DFT results

MACE-MPA-0 (machine-learned potential) run on trigonal HfTiSn2O8 (space group P3m1) finished: average volume per atom = 28.8 Å³/atom
PET-OMAD-S (machine-learned potential) run on TiN (space group P63/mmc) finished: enthalpy of formation = -1.88 eV per atom; vs expt.: TiN (NaCl type, Fm-3m): formation enthalpy -336.6 kJ/mol, or -1.744 eV/atom
GGA-PBEsol run on HgPSe2S, sheet finished: calculated minimum direct band gap = 1.488 eV
PW91 run on monoclinic RuAsS (space group P21/c), on the lattice of FeAsS finished: calculated minimum direct band gap = 1.488 eV
SevenNet-0 (machine-learned potential) run on Mg2SnGeO6 (space group R3) (remark: without LO-TO splitting) finished: highest phonon wavenumber at q = 0 (without LO–TO splitting) = 628 cm^-1
GGA-PBE run on rhombohedral Nb5C2N3 (space group R-3m), -0.5% biaxial strain in the (10-10) plane finished: calculated electronic band gap = 0.00 eV
LAK run on HfTa2C2Si (space group P-3m1), at 2.5 GPa finished: D(E) averaged from about 0.2 eV below to about 0.2 eV above E_F = 0.536 states/eV per atom
GGA-PBEsol run on monoclinic Pt7NiGe4Si4 (space group Pm), +1.5% biaxial strain in the (001) plane finished: D(E) averaged from about 0.4 eV below to about 0.4 eV above E_F = 0.285 states/eV per atom